crystal & space group & system & functional & remark & result & measured \\
\hline
La2PdNiPb2 & P-6m2 & - & PBEsol & - & E_form -0.5 eV atom⁻¹ & - \\
MgCdZn4Te6 & P3m1 & - & PBEsol & - & cell volume per atom 30 Å³/atom & - \\
Ti3VC2N2 & R-3m & - & PBEsol & - & N(E) within ~0.2 eV of EF 0.394 states/eV per atom & - \\
ordered Hf0.75Zr0.25Se0.75Te1.25 & P3m1 & under 2 GPa & r²SCAN+D3(BJ) & - & volume strain εV -5.778 % & - \\
C2CuN2Se2 & C2/m & under 2 GPa & HSE03 & doubtful & magnetic moment per atom 0.1 μ_B/atom & - \\
C4H12Br4CuN2 & C2/c & under 3 GPa & MS0 & - & maximum local spin moment 0.535 μ_B & - \\
indium monosulfide (InS) & Pnnm & [010]–[001] shear strain: +3% & PBEsol & - & electron band mass 0.24 m₀ & unstrained InS (orthorhombic, Pnnm): electron mass 0.4 m_e \\
Ti5Ir6Cu & Immm & constrained to the Ti5Co6Cu lattice & r²SCAN+rVV10 & - & N(E) within ~0.4 eV of EF 0.595 states/eV per atom & - \\
CrVAl & I4mm & - & PBEsol & - & E_form -0.2 eV atom⁻¹ & - \\
scandium(III) sulfide (Sc2S3) & Fddd & under uniaxial strain of -0.8% in the [001] direction & HSE06 & - & a-axis lattice constant 7.439 Å; lattice parameter b 10.42 Å; unit-cell parameter c 21.91 Å; mass density 2.910 g/cc; average nearest-neighbor distance ⟨dNN⟩ 2.555 Å; minimum distance from Sc to its nearest neighbors 2.553 Å & unstrained Sc2S3 (Fddd): density 2.897 g/cm³ (pycnometry) \\
Nb3Cr & P4/mmm & - & SevenNet-l3i5 (machine-learned potential) & doubtful & relative energy E_rel (reference: C2/m structure) -58.23 meV/atom & - \\
HfPdSb & P-62m & +0.5% (0001) biaxial strain & rMS-RPBEl & - & N(E) within ~0.2 eV of EF 0.729 states/eV per atom; strain energy per atom 0.371 meV/atom; average in-plane stress (tensile positive) 0.723 GPa & - \\
Y2SiMoO8 & I-4 & - & MGGAC & - & theoretical min. direct gap 3.013 eV & - \\
KPbF3 & Pm-3m & - & PBEsol+SOC & - & electron band mass 0.39 m₀ & - \\
Mn2FeAs & F-43m & under uniaxial strain of +0.5% in the [111] direction & SevenNet-0 (machine-learned potential) & - & cell volume per atom 12 Å³/atom & - \\
NiTi & P31m & +2% uniaxial strain along [0001] & TASK & doubtful: the average over energy may be far from the value at the Fermi level itself, and can even change the other way & N(E) within ~0.4 eV of EF 0.825 states/eV per atom & - \\